Computed values

According to HSE06, interstitial Ru in diamond cubic Si (Fd-3m) (charge 0, spin 1, about Td symmetry, nucleus: Si with 4 Si at 2.35 to 2.36 Å, 5.93 Å from the atom with the most spin, mean of 12 alike) has a spin density integrated over the atom's Voronoi cell of 0.004 electrons and a p-orbital spin population in the atom's PAW sphere of 0.001 electrons.